DFT results

Task: estimate the transition-state theory on rev-vdW-DF2//r2SCAN+rVV10 result for HfCl4 adsorbed on a full inhibitor layer of 1,3-diisopropylimidazol-2-ylidene (bound by IiPr + H* → C9H17N2*; 0.7 per nm²) on amorphous SiO2 with 4.1 OH per nm² (1.45 nm² cell, gas at 10 Pa) (remark: not checked against measurements; one patch of a glass that a learned potential made; the slab has a lower form; with estimated vibrations).
Answer: log10 of the equilibrium fractional coverage by the intact molecule, ignoring reactions (250 °C) 0.0

Task: estimate the transition-state theory on optB88-vdW//r2SCAN+rVV10 result for tetrakis(dimethylamido)hafnium adsorbed on a full inhibitor layer of hexafluoroacetylacetone (enol) (bound by Hhfac + NH2* → C5HO2F6* + NH3; 1.7 per nm²), less one molecule per cell, on amorphous Si3N4 with 4.3 NH2 and 4.3 NH per nm² (1.16 nm² cell, gas at 10 Pa) (remark: not checked against measurements; one patch of a glass that a learned potential made; the slab has a lower form; with estimated vibrations).
Answer: log10 of the equilibrium fractional coverage by the intact molecule, ignoring reactions (250 °C) -3.4

Task: estimate the transition-state theory on optB88-vdW//r2SCAN+rVV10 result for bis(cyclopentadienyl)dimethylhafnium adsorbed on a full inhibitor layer of butanethiol (bound by BuSH → C4H9* + S* + ½ H2; 2.7 per nm²), less one molecule per cell, on clean W(110) (1.48 nm² supercell, gas pressure 10 Pa) (remark: not checked against measurements; with estimated vibrations).
Answer: log10 of the equilibrium fractional coverage by the intact molecule, ignoring reactions (250 °C) -2.0

Q: What does transition-state theory on r2SCAN+rVV10 give for benzenethiol adsorbed on amorphous Al<sub>2</sub>O<sub>3</sub> with 7.2 OH/nm² (1.11 nm² supercell, gas pressure 10 Pa) (remark: not checked against measurements; one patch of a glass that a learned potential made; the slab has a lower form)?
A: The log10 of the equilibrium fractional coverage by the intact molecule, ignoring reactions (250 °C) is -4.1.

Task: estimate the transition-state theory on r2SCAN+rVV10 result for MoO2Cl2 adsorbed on a full inhibitor layer of C6H6 (bound by C6H6 → C6H5* + ½ H2; 2.6 per nm²) on clean Mo(110) (1.54 nm² supercell, gas pressure 10 Pa) (remark: not checked against measurements; it binds more strongly between the inhibitors; with estimated vibrations).
Answer: log10 of the equilibrium fractional coverage by the intact molecule, ignoring reactions (400 °C) -2.6

Q: What does transition-state theory on optB88-vdW//r2SCAN+rVV10 give for dichlorobis(cyclopentadienyl)hafnium adsorbed on a full inhibitor layer of (dimethylamino)trimethylsilane (bound by SiMe3(NMe2) + H* → SiC3H9* + C2H7N; 2.5 per nm²) on amorphous HfO<sub>2</sub> with 6.7 OH/nm² (1.19 nm² supercell, gas pressure 10 Pa) (remark: not checked against measurements; one patch of a glass that a learned potential made; with estimated vibrations)?
A: The log10 of the equilibrium fractional coverage by the intact molecule, ignoring reactions (250 °C) is -4.7.

Task: estimate the transition-state theory on rev-vdW-DF2//r2SCAN+rVV10 result for tris(dimethylamino)silane adsorbed on a full inhibitor layer of aniline (bound by aniline → C6H6N* + ½ H2; 1.9 per nm²), less one molecule per cell, on bare Ru(0001) (1.57 nm² cell, gas at 10 Pa) (remark: not checked against measurements; with estimated vibrations).
Answer: log10 of the equilibrium fractional coverage by the intact molecule, ignoring reactions (250 °C) -6.6